Simulation summary

* AlMe3 adsorbed on amorphous HfO2 with 6.7 F per nm², coverage 0.84 per nm², intact: r²SCAN+rVV10 (remark: one small patch, and a learned potential made the glass; the surface is metastable, as it has a lower form) Q_Bader(adsorbate), net 0.13 e, change in vacuum level on adsorption 0.05 eV
* clean p(2×2) Ge(100) with tilted (buckled) surface dimers and adsorbed SiHCl₃, coverage 0.78 per nm², intact: r²SCAN+rVV10 (remark: at best metastable, as a reacted form is lower in r2SCAN+rVV10) Q_Bader(adsorbate), net -0.04 e, change in vacuum level on adsorption -0.09 eV
* SiMe3(NEt2) adsorbed on bare β-Mo2N(001), coverage 0.69 per nm², intact: r²SCAN+rVV10 (remark: the surface is metastable, as it has a lower form) Q_Bader(adsorbate), net -0.11 e, ΔΦ -0.99 eV
* MoH2(cyclo[CCHCHCHCH])Cp adsorbed on Mo(110): rev-vdW-DF2 adsorbate net charge from Bader charge analysis -1.25 e, work function shift on adsorption at 1 adsorbate per 1.75 nm² -0.73 eV, highest harmonic vibrational frequency of the adsorbate 3155 cm^-1
* Rh(C2H4)(acac) adsorbed on Rh(211), acac: acetylacetonate: rev-vdW-DF2 adsorbate net charge from Bader charge analysis -0.37 e, work function shift on adsorption at 1 adsorbate per 1.78 nm² -0.52 eV, highest harmonic vibrational frequency of the adsorbate 3100 cm^-1
* Rh(CH3CH(CH2)CH3)F2 adsorbed on Al/Rh-terminated RhAl(110): rev-vdW-DF2 adsorbate net charge from Bader charge analysis -1.18 e, work function shift on adsorption at 1 adsorbate per 1.01 nm² -0.35 eV, highest harmonic vibrational frequency of the adsorbate 3011 cm^-1
* CH₃N(CH₃)CH₂CH adsorbate on CoSi₂(111), Si-terminated: rev-vdW-DF2 adsorbate net charge from Bader charge analysis -0.95 e, work function shift on adsorption at 1 adsorbate per 1.12 nm² -1.19 eV, highest harmonic vibrational frequency of the adsorbate 3046 cm^-1
* CH3CCHC adsorbed on Ni(111): rev-vdW-DF2 adsorbate net charge from Bader charge analysis -0.65 e, work function shift on adsorption at 1 adsorbate per 0.85 nm² -0.70 eV, highest harmonic vibrational frequency of the adsorbate 2977 cm^-1
* Cl adatom on Ru(0001) already carrying 15.7 Si atoms/nm², 1.02 nm² cell: rev-vdW-DF2 (remark: the layer is metastable) adsorbate net charge from Bader charge analysis -0.72 e, Δφ on adsorption -0.03 eV, highest harmonic vibrational frequency of the adsorbate 320 cm^-1
* ZrCl₄ adsorbed on single-layer WS₂ without a substrate, coverage 0.72 per nm², intact: r²SCAN+rVV10 Q_Bader(adsorbate), net -0.01 e, change in vacuum level on adsorption 0.06 eV
* CH₃CCH₃ adsorbate on Al₃Ti(110), Al-terminated: rev-vdW-DF2 adsorbate net charge from Bader charge analysis -1.37 e, work function shift on adsorption at 1 adsorbate per 1.4 nm² 0.03 eV, highest harmonic vibrational frequency of the adsorbate 2966 cm^-1
* SiIN(CH₃)₂ adsorbate on the Si termination of hexagonal MoSi₂(101̄1): rev-vdW-DF2 adsorbate net charge from Bader charge analysis -0.43 e, work function shift on adsorption at 1 adsorbate per 1.07 nm² -0.64 eV, highest harmonic vibrational frequency of the adsorbate 3026 cm^-1
* GaEt3 adsorbed on hydroxylated monoclinic ZrO2(-111), with 4.5 bridging OH per nm², coverage 0.75 per nm², intact: r²SCAN+rVV10 (remark: a bond of the surface opens) Q_Bader(adsorbate), net -0.04 e, change in vacuum level on adsorption 0.32 eV
* SiHCl₂ adsorbate on NiSi₂(111), Si-terminated: rev-vdW-DF2 adsorbate net charge from Bader charge analysis -0.14 e, work function shift on adsorption at 1 adsorbate per 1.15 nm² 0.23 eV, highest harmonic vibrational frequency of the adsorbate 2144 cm^-1
* Hf(MeCp)2Me(OMe) adsorbed on amorphous Si3N4 with 4.3 NH2 and 4.3 NH per nm², coverage 0.43 per nm², intact: r²SCAN+rVV10 (remark: one small patch, and a learned potential made the glass; the surface is metastable, as it has a lower form) Q_Bader(adsorbate), net -0.03 e, change in vacuum level on adsorption 0.12 eV
* tBuCOOH adsorbed on bare Cu2O(111), coverage 0.81 per nm², intact: r²SCAN+rVV10 Q_Bader(adsorbate), net 0.02 e, change in vacuum level on adsorption -0.64 eV
* TiBr₄ on an initially clean (010) face of NiSi, orthorhombic Pnma cell, shortest axis b, coverage 0.89 per nm², intact: r²SCAN+rVV10 (remark: the thin slab distorts; the surface is metastable, as it has a lower form; at best metastable, as a reacted form is lower in r2SCAN+rVV10) Q_Bader(adsorbate), net -0.79 e, ΔΦ 0.29 eV, modulus of the adsorbate's Hirshfeld-projected spin magnetic moment 0.80 Bohr magnetons
* Ru(chd)(CO)3 adsorbed on Al-terminated RuAl(100) precovered with 14.9 Al per nm², 1.61 nm² cell, chd: 1,3-cyclohexadiene: rev-vdW-DF2 (remark: the surface itself rearranges; the layer is metastable) adsorbate net charge from Bader charge analysis -3.06 e, Δφ on adsorption -0.51 eV, highest harmonic vibrational frequency of the adsorbate 3097 cm^-1
* SiMe3(OEt) adsorbed on α-cristobalite SiO2(101) with 4.9 single silanols per nm², coverage 0.61 per nm², intact: r²SCAN+rVV10 Q_Bader(adsorbate), net 0.06 e, change in vacuum level on adsorption -0.40 eV
* HCl on the fully Si–OH terminated Si(111) surface, coverage 0.87 per nm², intact: r²SCAN+rVV10 (remark: partly dissociated, with a bond stretched by over 18%; an idealized termination; some Bader basins are ill defined) Q_Bader(adsorbate), net -0.07 e
* N(CH3)2 adsorbed on Si-terminated C49-TiSi2(021) (axes a < c < b): rev-vdW-DF2 adsorbate net charge from Bader charge analysis -0.75 e, work function shift on adsorption at 1 adsorbate per 1.36 nm² -0.49 eV, highest harmonic vibrational frequency of the adsorbate 3009 cm^-1
* AlH(CH3)2 adsorbed on Al/Ni-terminated NiAl(110) precovered with 7.5 Cl per nm², 0.94 nm² cell: rev-vdW-DF2 (remark: the layer rearranges into a higher form than its reference, and a lower one may exist) adsorbate net charge from Bader charge analysis 0.30 e, Δφ on adsorption -0.15 eV, highest harmonic vibrational frequency of the adsorbate 3016 cm^-1
* SiMe3(NMe2) adsorbed on hydroxylated β-Ga2O3(010), with 5.8 terminal OH and 5.8 bridging OH per nm², coverage 0.73 per nm², intact: r²SCAN+rVV10 Q_Bader(adsorbate), net 0.07 e, change in vacuum level on adsorption -0.33 eV
* SiH2OCH3 adsorbed on Si-terminated TaSi2(10-12): rev-vdW-DF2 (remark: the surface itself rearranges) adsorbate net charge from Bader charge analysis -0.75 e, work function shift on adsorption at 1 adsorbate per 1.53 nm² -0.52 eV, highest harmonic vibrational frequency of the adsorbate 3055 cm^-1